* SrIr4Si3 (P4/mmm): r2SCAN strontium 4d density of states at the Fermi energy per eV per strontium atom 0.27, iridium 5d density of states at the Fermi energy per eV per iridium atom 0.33, silicon 3p density of states at the Fermi energy per eV per silicon atom 0.21
* Os3Ba2KO12 (R-3m, no. 166): r2SCAN barium 5d density of states at the Fermi energy per eV per barium atom 0.034, osmium 5d density of states at the Fermi energy per eV per osmium atom 0.34, oxygen 2p density of states at the Fermi energy per eV per oxygen atom 0.058
* Ca2PtP (Amm2): r2SCAN calcium 3d density of states at the Fermi energy per eV per calcium atom 0.51, platinum 5d density of states at the Fermi energy per eV per platinum atom 0.21, phosphorus 3p density of states at the Fermi energy per eV per phosphorus atom 0.36
* Y6TeSe2S3 (C2/m): r2SCAN yttrium 4d density of states at the Fermi energy per eV per yttrium atom 0.54, tellurium 5s density of states at the Fermi energy per eV per tellurium atom 0.004, tellurium 5p density of states at the Fermi energy per eV per tellurium atom 0.068, selenium 4p density of states at the Fermi energy per eV per selenium atom 0.056, sulfur 3p density of states at the Fermi energy per eV per sulfur atom 0.035
* PdAsS (Pmn2_1, no. 31): r2SCAN palladium 4d density of states at the Fermi energy per eV per palladium atom 0.61, arsenic 4s density of states at the Fermi energy per eV per arsenic atom 0.15, arsenic 4p density of states at the Fermi energy per eV per arsenic atom 0.35, sulfur 3p density of states at the Fermi energy per eV per sulfur atom 0.45
* Ti2CaN3 (Immm, no. 71): r2SCAN calcium 3d density of states at the Fermi energy per eV per calcium atom 0.38, titanium 3d density of states at the Fermi energy per eV per titanium atom 0.93, nitrogen 2p density of states at the Fermi energy per eV per nitrogen atom 0.055
* BiY2 (P4/nmm, no. 129): r²SCAN+rVV10 yttrium 4d density of states at the Fermi energy per eV per yttrium atom 0.82, bismuth 6s density of states at the Fermi energy per eV per bismuth atom 0.005, bismuth 6p density of states at the Fermi energy per eV per bismuth atom 0.072
* InCoLa4Te (Cmcm, no. 63): r2SCAN tellurium 5p density of states at the Fermi energy per eV per tellurium atom 0.034
* hP16-tungsten triboride: r2SCAN tungsten 5d density of states at the Fermi energy per eV per tungsten atom 0.13, boron 2p density of states at the Fermi energy per eV per boron atom 0.038
* Pd2Se (C2/c, no. 15): r2SCAN palladium 4d density of states at the Fermi energy per eV per palladium atom 0.43, selenium 4p density of states at the Fermi energy per eV per selenium atom 0.57
* Pd2Sc6Si (P-62m, no. 189): r2SCAN scandium 3d density of states at the Fermi energy per eV per scandium atom 0.54, palladium 4d density of states at the Fermi energy per eV per palladium atom 0.076, silicon 3p density of states at the Fermi energy per eV per silicon atom 0.13
* C6ON2S4F (Cmc21): r²SCAN+rVV10 carbon 2p density of states at the Fermi energy per eV per carbon atom 0.14, oxygen 2p density of states at the Fermi energy per eV per oxygen atom 0.22, nitrogen 2p density of states at the Fermi energy per eV per nitrogen atom 0.40, sulfur 3p density of states at the Fermi energy per eV per sulfur atom 0.29, fluorine 2p density of states at the Fermi energy per eV per fluorine atom 0.011
* AlZn2AgSr (Imm2, no. 44): r2SCAN strontium 4d density of states at the Fermi energy per eV per strontium atom 0.82, silver 4d density of states at the Fermi energy per eV per silver atom 0.053, zinc 3d density of states at the Fermi energy per eV per zinc atom 0.009, aluminum 3p density of states at the Fermi energy per eV per aluminum atom 0.63
* MnRh5Pd2 (I4/mmm): r2SCAN manganese 3d density of states at the Fermi energy per eV per manganese atom 0.61, rhodium 4d density of states at the Fermi energy per eV per rhodium atom 1.44, palladium 4d density of states at the Fermi energy per eV per palladium atom 1.08
* ordered Ba0.5Sr0.5Pt4B (P6/mmm, no. 191): r2SCAN barium 5d density of states at the Fermi energy per eV per barium atom 0.10, strontium 4d density of states at the Fermi energy per eV per strontium atom 0.066, platinum 5d density of states at the Fermi energy per eV per platinum atom 0.49, boron 2p density of states at the Fermi energy per eV per boron atom 0.17
* Ir5WV2 (Pbam, no. 55): r2SCAN vanadium 3d density of states at the Fermi energy per eV per vanadium atom 0.61, tungsten 5d density of states at the Fermi energy per eV per tungsten atom 0.86, iridium 5d density of states at the Fermi energy per eV per iridium atom 0.44
* PtTe2I (C2/m, no. 12): r²SCAN+rVV10 platinum 5d density of states at the Fermi energy per eV per platinum atom 0.12, tellurium 5s density of states at the Fermi energy per eV per tellurium atom 0.014, tellurium 5p density of states at the Fermi energy per eV per tellurium atom 0.46, iodine 5p density of states at the Fermi energy per eV per iodine atom 0.57
* Al6MoTi (P4/mmm, no. 123): r2SCAN titanium 3d density of states at the Fermi energy per eV per titanium atom 0.83, molybdenum 4d density of states at the Fermi energy per eV per molybdenum atom 0.35, aluminum 3p density of states at the Fermi energy per eV per aluminum atom 0.083
* ZnRhY (Pnma, no. 62): r2SCAN yttrium 4d density of states at the Fermi energy per eV per yttrium atom 0.60, rhodium 4d density of states at the Fermi energy per eV per rhodium atom 0.32, zinc 3d density of states at the Fermi energy per eV per zinc atom 0.009
* SrTeSe2 (Pm, no. 6): r²SCAN+rVV10 strontium 4d density of states at the Fermi energy per eV per strontium atom 0.036, tellurium 5s density of states at the Fermi energy per eV per tellurium atom 0.031, tellurium 5p density of states at the Fermi energy per eV per tellurium atom 0.38, selenium 4p density of states at the Fermi energy per eV per selenium atom 0.14
* In5PtPdBa (Imm2, no. 44): r2SCAN barium 5d density of states at the Fermi energy per eV per barium atom 0.27, palladium 4d density of states at the Fermi energy per eV per palladium atom 0.14, platinum 5d density of states at the Fermi energy per eV per platinum atom 0.18, indium 5s density of states at the Fermi energy per eV per indium atom 0.043, indium 5p density of states at the Fermi energy per eV per indium atom 0.25
* AgGdEuTe3 (P2_1/m, no. 11): r²SCAN+rVV10 tellurium 5p density of states at the Fermi energy per eV per tellurium atom 0.005
* Mg4NiSn (Immm): r2SCAN nickel 3d density of states at the Fermi energy per eV per nickel atom 0.27, tin 5s density of states at the Fermi energy per eV per tin atom 0.024, tin 5p density of states at the Fermi energy per eV per tin atom 0.35
* Ca2Ir3PtGa4 (P-4m2): r2SCAN calcium 3d density of states at the Fermi energy per eV per calcium atom 0.20, iridium 5d density of states at the Fermi energy per eV per iridium atom 0.38, platinum 5d density of states at the Fermi energy per eV per platinum atom 0.14, gallium 4s density of states at the Fermi energy per eV per gallium atom 0.059, gallium 4p density of states at the Fermi energy per eV per gallium atom 0.30
* Ga5PdLa (P4/mmm, no. 123): r2SCAN lanthanum 5d density of states at the Fermi energy per eV per lanthanum atom 0.44, lanthanum 4f density of states at the Fermi energy per eV per lanthanum atom 0.18, palladium 4d density of states at the Fermi energy per eV per palladium atom 0.20, gallium 4s density of states at the Fermi energy per eV per gallium atom 0.079, gallium 4p density of states at the Fermi energy per eV per gallium atom 0.31
* Rh4Sr2GeSb3 (P-4m2, no. 115): r2SCAN strontium 4d density of states at the Fermi energy per eV per strontium atom 0.47, rhodium 4d density of states at the Fermi energy per eV per rhodium atom 0.72, germanium 4s density of states at the Fermi energy per eV per germanium atom 0.036, germanium 4p density of states at the Fermi energy per eV per germanium atom 0.45, antimony 5s density of states at the Fermi energy per eV per antimony atom 0.033, antimony 5p density of states at the Fermi energy per eV per antimony atom 0.44
* GaPt2Y2 (Immm, no. 71): r2SCAN yttrium 4d density of states at the Fermi energy per eV per yttrium atom 0.60, platinum 5d density of states at the Fermi energy per eV per platinum atom 0.18, gallium 4s density of states at the Fermi energy per eV per gallium atom 0.032, gallium 4p density of states at the Fermi energy per eV per gallium atom 0.60
* LaY3Ni8 (R3m): r2SCAN lanthanum 5d density of states at the Fermi energy per eV per lanthanum atom 0.27, lanthanum 4f density of states at the Fermi energy per eV per lanthanum atom 0.048, yttrium 4d density of states at the Fermi energy per eV per yttrium atom 0.28, nickel 3d density of states at the Fermi energy per eV per nickel atom 0.29
* ZnRhScY (F-43m, no. 216): r2SCAN yttrium 4d density of states at the Fermi energy per eV per yttrium atom 0.63, scandium 3d density of states at the Fermi energy per eV per scandium atom 0.61, rhodium 4d density of states at the Fermi energy per eV per rhodium atom 0.35, zinc 3d density of states at the Fermi energy per eV per zinc atom 0.013
* AuV6Sb (Pm-3, no. 200): r2SCAN vanadium 3d density of states at the Fermi energy per eV per vanadium atom 0.49, gold 5d density of states at the Fermi energy per eV per gold atom 0.059, antimony 5s density of states at the Fermi energy per eV per antimony atom 0.006, antimony 5p density of states at the Fermi energy per eV per antimony atom 0.052
* Ru5Ta4Sc (P4/mmm, no. 123): r2SCAN scandium 3d density of states at the Fermi energy per eV per scandium atom 0.17, tantalum 5d density of states at the Fermi energy per eV per tantalum atom 0.87, ruthenium 4d density of states at the Fermi energy per eV per ruthenium atom 0.62
* FeTb2Si2 (C2/m, no. 12): r2SCAN terbium 5d density of states at the Fermi energy per eV per terbium atom 0.54, iron 3d density of states at the Fermi energy per eV per iron atom 0.72, silicon 3p density of states at the Fermi energy per eV per silicon atom 0.13